{"compound": "wurtzite GaN with Zn on 8.33% of the cation sites and Ti on 8.33% of the cation sites", "system": "stress-free, one quasi-random Ga40Zn4Ti4N48 cell, uniform polarization reversal through the layered hexagonal structure", "method": "r2SCAN meta-GGA", "remark": "not checked against measurements", "switching barrier [meV per formula unit]": 380.9, "energy of the reversed state relative to the start, with the dopants left in place [meV per formula unit]": 1.7, "spontaneous polarization (half the charge switched along c) [μC/cm²]": 131.2}
{"compound": "polar orthorhombic (Pca21) Hf0.5Zr0.5O2 with La on 12.5% of the cation sites and Nb on 12.5% of the cation sites", "system": "stress-free, one quasi-random Hf12Zr12La4Nb4O64 cell, uniform polarization reversal through the tetragonal structure", "method": "DFT (PBEsol)", "remark": "not checked against measurements", "switching barrier [meV per formula unit]": 12.9, "energy of the reversed state relative to the start, with the dopants left in place [meV per formula unit]": -9.8, "spontaneous polarization (half the charge switched along c) [μC/cm²]": 48.8}
{"compound": "Be-substituted polar orthorhombic HfO2 with Be on 3.12% of cation sites and 1.56% of the O sites vacant to compensate it", "system": "0 GPa, one Hf31BeO63 quasirandom supercell, lowest of the unconstrained ferroelectric switching paths found, 32 formula units", "method": "DFT (PBEsol)", "remark": "not checked against measurements", "switching barrier [meV per formula unit]": 42.8}
{"compound": "Al-substituted polar orthorhombic Hf0.5Zr0.5O2 with Al on 6.25% of cation sites and 1.56% of the O sites vacant to compensate it", "system": "(111) epitaxial film, biaxial strain of +2%, alloy modelled by one Hf15Zr15Al2O63 SQS, spatially uniform switching via a tetragonal structure", "method": "HSE06 on r2SCAN+rVV10 geometries", "remark": "not checked against measurements; the tetragonal structure is distorted", "switching barrier [meV per formula unit]": 41.3}
{"compound": "polar orthorhombic Hf0.5Zr0.5O2 (space group Pca2_1) with 12.5% of the cations replaced by In and 12.5% by Nb", "system": "unstressed, one Hf12Zr12In4Nb4O64 SQS, uniform polarization inversion, polar → tetragonal → reversed polar", "method": "HSE06 on r2SCAN+rVV10 geometries", "remark": "not checked against measurements", "switching barrier [meV per formula unit]": 43.5}
{"compound": "Ce-substituted Pca2₁ HfO2, 6.25% of cation sites", "system": "(111) film, biaxial strain ε = -2%, one Hf30Ce2O64 quasirandom cell, lowest-lying unconstrained +P to −P path found, 32 f.u.", "method": "HSE06 on r2SCAN+rVV10 geometries", "remark": "not checked against measurements", "switching barrier [meV per formula unit]": 34.8}
{"compound": "La,Sc-codoped polar orthorhombic (Pca2_1) HfO2 with La on 3.12% and Sc on 3.12% of the cation sites and compensating vacancies on 1.56% of the O sites", "system": "0 GPa, one Hf30LaScO63 quasirandom supercell, lowest of the unconstrained ferroelectric switching paths found, 32 formula units", "method": "DFT (PBEsol)", "remark": "not checked against measurements", "switching barrier [meV per formula unit]": 49.1}
{"compound": "polar orthorhombic (Pca21) ZrO2 with V on 12.5% of the cation sites and compensating vacancies on 3.12% of the cation sites", "system": "stress-free, one quasi-random Zr27V4O64 cell, lowest unconstrained path found for polarization reversal in 32 formula units", "method": "HSE06 on r2SCAN+rVV10 geometries", "remark": "not checked against measurements", "switching barrier [meV per formula unit]": 29.7}
{"compound": "Ta- and N-doped o-HfO2 (Pca2₁), Ta on 12.5% of cation sites and N on 6.25% of anion sites", "system": "zero stress, single Hf28Ta4O60N4 SQS, homogeneous polarization switching via Pbcm, O ions crossing the cation planes", "method": "DFT-LDA", "remark": "not checked against measurements", "switching barrier [meV per formula unit]": 152.9, "energy of the reversed state relative to the start, with the dopants left in place [meV per formula unit]": 3.3, "spontaneous polarization (half the charge switched along c) [μC/cm²]": 67.0}
{"compound": "Y-substituted polar orthorhombic Hf0.5Zr0.5O2 with Y on 6.25% of cation sites and 1.56% of the O sites vacant to compensate it", "system": "(111) epitaxial film, biaxial strain of 0%, alloy modelled by one Hf15Zr15Y2O63 SQS, spatially uniform switching via a tetragonal structure", "method": "r2SCAN+rVV10", "remark": "not checked against measurements", "switching barrier [meV per formula unit]": 48.5, "energy of the reversed state relative to the start, with the dopants left in place [meV per formula unit]": 16.6, "spontaneous polarization (half the charge switched along c) [μC/cm²]": 48.8, "spontaneous polarization (normal to the film) [μC/cm²]": 28.4}
{"compound": "polar orthorhombic Hf0.5Zr0.5O2 (space group Pca2_1) with 6.25% of the cations replaced by Lu and 6.25% by Ta", "system": "mechanically free, single SQS configuration Hf14Zr14Lu2Ta2O64, uniform polarization flip, spacer layers turn polar and polar layers turn into spacers", "method": "HSE06 on r2SCAN+rVV10 geometries", "remark": "not checked against measurements; may be too low, as this method's own top may lie elsewhere; another path to the same state is lower", "switching barrier [meV per formula unit]": 40.5}
{"compound": "Lu-doped wurtzite GaN with Lu on 8.33% of cation sites", "system": "film orientation (0001), biaxial strain +1%, one Ga44Lu4N48 SQS, switching path: uniform, via layered hexagonal", "method": "HSE06 on r2SCAN+rVV10 geometries", "remark": "not checked against measurements", "switching barrier [meV per formula unit]": 471.1}
{"compound": "Y-substituted polar orthorhombic ZrO2 with Y on 6.25% of cation sites and 1.56% of the O sites vacant to compensate it", "system": "Zr30Y2O63 SQS (one configuration), (111) film strained biaxially by +2%, collective polarization reversal, anions crossing the cation planes, Pbcm-mediated", "method": "DFT-LDA", "remark": "not checked against measurements", "switching barrier [meV per formula unit]": 151.8, "energy of the reversed state relative to the start, with the dopants left in place [meV per formula unit]": -2.8, "spontaneous polarization (half the charge switched along c) [μC/cm²]": 70.5}
{"compound": "polar orthorhombic Hf0.5Zr0.5O2 (space group Pca2_1) with 6.25% of the cations replaced by Gd and 6.25% by Ta", "system": "zero stress, single Hf14Zr14Gd2Ta2O64 SQS, homogeneous polarization switching via Pbcm, O ions crossing the cation planes", "method": "DFT (PBEsol)", "remark": "not checked against measurements", "switching barrier [meV per formula unit]": 143.4, "energy of the reversed state relative to the start, with the dopants left in place [meV per formula unit]": 0.3, "spontaneous polarization (half the charge switched along c) [μC/cm²]": 66.9}
{"compound": "polar orthorhombic (Pca21) HfO2 with Zr on 50% of the cation sites, with the dopants filling adjacent cation planes in turn, normal to the polar phase's c axis", "system": "stress-free, Hf16Zr16O64 cell, uniform polarization reversal with the polar and spacer layers swapping roles", "method": "HSE06 on r2SCAN+rVV10 geometries", "remark": "not checked against measurements; may be too low, as this method's own top may lie elsewhere; another path to the same state is lower", "switching barrier [meV per formula unit]": 47.5}
{"compound": "wurtzite AlN with 8.33% Ca and 8.33% Si on the cation sublattice", "system": "(0001) film, biaxial strain ε = +3%, one Al40Ca4Si4N48 quasirandom cell, lowest-lying unconstrained +P to −P path found, 48 f.u.", "method": "r2SCAN meta-GGA", "remark": "not checked against measurements", "switching barrier [meV per formula unit]": 66.9}
{"compound": "polar orthorhombic Hf0.5Zr0.5O2 (space group Pca2_1) with 3.12% of the cations replaced by Sc and 3.12% by Ta", "system": "mechanically free, single SQS configuration Hf15Zr15ScTaO64, uniform polarization flip, spacer layers turn polar and polar layers turn into spacers", "method": "DFT (PBEsol)", "remark": "not checked against measurements; another path to the same state is lower", "switching barrier [meV per formula unit]": 90.5}
{"compound": "Ca-substituted polar orthorhombic ZrO2 with Ca on 3.12% of cation sites and 1.56% of the O sites vacant to compensate it", "system": "Zr31CaO63 SQS (one configuration), (001) film strained biaxially by +3%, collective polarization reversal, anions crossing the cation planes, Pbcm-mediated", "method": "r2SCAN+rVV10", "remark": "not checked against measurements", "switching barrier [meV per formula unit]": 143.4, "energy of the reversed state relative to the start, with the dopants left in place [meV per formula unit]": 0.0, "spontaneous polarization (half the charge switched along c) [μC/cm²]": 71.4}
{"compound": "Gd-substituted polar orthorhombic Hf0.5Zr0.5O2 with Gd on 6.25% of cation sites and 1.56% of the O sites vacant to compensate it", "system": "(111) epitaxial film, biaxial strain of -1%, alloy modelled by one Hf15Zr15Gd2O63 SQS, spatially uniform switching where the spacer layers turn polar and the polar layers turn into spacers", "method": "HSE06 on r2SCAN+rVV10 geometries", "remark": "not checked against measurements", "switching barrier [meV per formula unit]": 45.7}
{"compound": "La,Ti-codoped polar orthorhombic (Pca2_1) Hf0.5Zr0.5O2 with La on 12.5% and Ti on 6.25% of the cation sites and compensating vacancies on 3.12% of the O sites", "system": "mechanically free, single SQS configuration Hf13Zr13La4Ti2O62, uniform polarization flip, spacer layers turn polar and polar layers turn into spacers", "method": "DFT (PBEsol)", "remark": "not checked against measurements", "switching barrier [meV per formula unit]": 38.9, "energy of the reversed state relative to the start, with the dopants left in place [meV per formula unit]": 35.8, "spontaneous polarization (half the charge switched along c) [μC/cm²]": 40.0}
{"compound": "wurtzite GaN:O with 6.25% anion-site substitution and 2.08% of cation sites vacant for charge compensation", "system": "unstressed, Ga47N45O3 simulation cell, collective (uniform) polarization switching through a layered hexagonal intermediate structure", "method": "HSE06 on r2SCAN+rVV10 geometries", "remark": "not checked against measurements", "switching barrier [meV per formula unit]": 452.7}
{"compound": "wurtzite AlN with Sc on 33.3% of the cation sites", "system": "(0001) film at -1% biaxial strain, one quasi-random Al32Sc16N48 cell, lowest unconstrained path found for polarization reversal in 48 formula units", "method": "DFT-LDA", "remark": "not checked against measurements", "switching barrier [meV per formula unit]": 67.3}
{"compound": "polar orthorhombic ZrO2 (space group Pca2_1) with 6.25% of the cations replaced by La and 6.25% by Ta", "system": "zero stress, single Zr28La2Ta2O64 SQS, homogeneous polarization switching via Pbcm, O ions crossing the cation planes", "method": "r2SCAN+rVV10", "remark": "not checked against measurements", "switching barrier [meV per formula unit]": 118.8, "energy of the reversed state relative to the start, with the dopants left in place [meV per formula unit]": 0.1, "spontaneous polarization (half the charge switched along c) [μC/cm²]": 67.2}
{"compound": "Mg-substituted polar orthorhombic Hf0.5Zr0.5O2 with Mg on 3.12% of cation sites and 1.56% of the O sites vacant to compensate it", "system": "(111) epitaxial film, biaxial strain of +3%, alloy modelled by one Zr16Hf15MgO63 SQS, spatially uniform switching where the spacer layers turn polar and the polar layers turn into spacers", "method": "HSE06 on r2SCAN+rVV10 geometries", "remark": "not checked against measurements; may be too low, as this method's own top may lie elsewhere; another path to the same state is lower", "switching barrier [meV per formula unit]": 15.8}
{"compound": "polar orthorhombic (Pca21) Hf0.5Zr0.5O2 with Ce on 6.25% of the cation sites", "system": "(001) film at -3% biaxial strain, one quasi-random Hf15Zr15Ce2O64 cell, lowest unconstrained path found for polarization reversal in 32 formula units", "method": "DFT-LDA", "remark": "not checked against measurements; the path passes a structure below both polar states", "switching barrier [meV per formula unit]": 31.5}
{"compound": "polar orthorhombic (Pca21) HfO2 with Al on 6.25% of the cation sites, Ti on 3.12% of the cation sites and compensating vacancies on 1.56% of the O sites", "system": "stress-free, one quasi-random Hf29Al2TiO63 cell, uniform polarization reversal through the tetragonal structure", "method": "r2SCAN meta-GGA", "remark": "not checked against measurements; the tetragonal structure is distorted", "switching barrier [meV per formula unit]": 66.5, "energy of the reversed state relative to the start, with the dopants left in place [meV per formula unit]": 43.8, "spontaneous polarization (half the charge switched along c) [μC/cm²]": 42.5}
{"compound": "wurtzite GaN with Lu on 16.7% of the cation sites", "system": "stress-free, one quasi-random Ga40Lu8N48 cell, lowest unconstrained path found for polarization reversal in 48 formula units", "method": "r2SCAN meta-GGA", "remark": "not checked against measurements", "switching barrier [meV per formula unit]": 94.3}
{"compound": "wurtzite Al0.67Sc0.33N with Mg on 4.17% of the cation sites and O on 4.17% of the anion sites", "system": "stress-free, one quasi-random Al30Sc16Mg2N46O2 cell, uniform polarization reversal through the layered hexagonal structure", "method": "r2SCAN+rVV10", "remark": "not checked against measurements", "switching barrier [meV per formula unit]": 69.9, "energy of the reversed state relative to the start, with the dopants left in place [meV per formula unit]": 6.1}
{"compound": "Sc-doped polar orthorhombic (Pca2_1) Hf0.5Zr0.5O2 with Sc on 6.25% of cation sites, compensating vacancies on 1.56% and uncompensated vacancies on 3.12% of the O sites", "system": "zero stress, single Hf15Zr15Sc2O61 SQS, homogeneous polarization switching via Pbcm, O ions crossing the cation planes", "method": "DFT-LDA", "remark": "not checked against measurements", "switching barrier [meV per formula unit]": 137.0, "energy of the reversed state relative to the start, with the dopants left in place [meV per formula unit]": 15.2, "spontaneous polarization (half the charge switched along c) [μC/cm²]": 65.9}
{"compound": "wurtzite GaN with Lu on 41.7% of the cation sites", "system": "stress-free, one quasi-random Ga28Lu20N48 cell, uniform polarization reversal through the layered hexagonal structure", "method": "DFT (PBEsol)", "remark": "not checked against measurements", "switching barrier [meV per formula unit]": 161.5, "energy of the reversed state relative to the start, with the dopants left in place [meV per formula unit]": -4.0, "spontaneous polarization (half the charge switched along c) [μC/cm²]": 106.6}
{"compound": "polar orthorhombic (Pca21) HfO2 with Si on 6.25% of the cation sites and uncompensated vacancies on 3.12% of the O sites", "system": "stress-free, one quasi-random Hf30Si2O62 cell, uniform polarization reversal through the tetragonal structure", "method": "HSE06 on r2SCAN+rVV10 geometries", "remark": "not checked against measurements; the tetragonal structure is distorted", "switching barrier [meV per formula unit]": 56.7}
{"compound": "wurtzite GaN", "system": "(0001) film at 0% biaxial strain, uniform polarization reversal through the layered hexagonal structure", "method": "r2SCAN meta-GGA", "remark": "not checked against measurements", "switching barrier [meV per formula unit]": 577.3}